diamond-cubic Ge [Fd-3m], Y on Ge's site, at the measured lattice, charge 0, spin 1/2, about C3v symmetry, nucleus: Ge with 3 Ge at 2.51 to 2.52 Å and 1 Y at 3.58 Å, with the most spin; PBEsol on HSE06 geometries (remark: this charge is never the stable one; probably depends on the cell's size; sensitive to the k-mesh; the isotropic part lacks core polarization); ⁷³Ge Fermi contact hyperfine interaction -147 MHz; b(⁷³Ge) (hyperfine tensor with A∥ = a + 2b) -4.34 MHz
tetragonal GeO2, N-As pair (NO–AsGe), charge +1, spin 1/2, about Cs symmetry, nucleus: Ge with 5 O at 1.86 to 1.88 Å and 1 N at 1.97 Å, 1.97 Å from the atom with the most spin; PBEsol on HSE06 geometries (remark: the isotropic part lacks core polarization); ⁷³Ge Fermi contact hyperfine interaction 10.7 MHz; b(⁷³Ge) (hyperfine tensor with A∥ = a + 2b) 0.29 MHz
zincblende GeSi [F-43m, #216], vacancy-Sn pair (VSi–SnGe), an ordered alloy, charge -1, spin 1/2, about Cs symmetry, nucleus: Ge with 3 Si at 2.39 to 2.45 Å and 1 Sn at 3.02 Å, with the most spin, mean of 2 alike; r2SCAN on HSE06 geometries (remark: sensitive to the k-mesh; the isotropic part lacks core polarization); ⁷³Ge Fermi contact hyperfine interaction -78.9 MHz; b(⁷³Ge) (hyperfine tensor with A∥ = a + 2b) -8.62 MHz
wurtzite AlN [P63mc, #186], S-Ge pair (SN–GeAl), charge +1, spin 1/2, about Cs symmetry, nucleus: Ge with 3 N at 1.90 to 1.91 Å and 1 S at 2.34 Å, part of the defect and with the most spin; DD-PBE0 on HSE06 geometries (remark: this charge is never the stable one; the isotropic part lacks core polarization); ⁷³Ge Fermi contact hyperfine interaction -309 MHz; b(⁷³Ge) (hyperfine tensor with A∥ = a + 2b) -17.4 MHz
C-type O3Y2, Ge-Al pair (GeY–AlY), charge 0, spin 1/2, on the Y site with 6 O at a mean 2.28 Å and the Y site with 6 O at a mean 2.28 Å, about C1 symmetry, nucleus: Ge with 3 O at 1.82 to 1.89 Å, part of the defect and with the most spin; DD-PBE0 on HSE06 geometries (remark: this charge is never the stable one; the isotropic part lacks core polarization); ⁷³Ge Fermi contact hyperfine interaction -814 MHz; b(⁷³Ge) (hyperfine tensor with A∥ = a + 2b) -17.1 MHz
monoclinic O2Zr [P21/c, #14], Y-Ge pair (YZr–GeZr), charge 0, spin 1/2, about C1 symmetry, nucleus: Ge with 6 O at 1.86 to 2.02 Å, part of the defect, 2.87 Å from the atom with the most spin; PBEsol on HSE06 geometries (remark: a lower, rearranged state exists; the isotropic part lacks core polarization); ⁷³Ge Fermi contact hyperfine interaction 5.13 MHz; b(⁷³Ge) (hyperfine tensor with A∥ = a + 2b) 0.14 MHz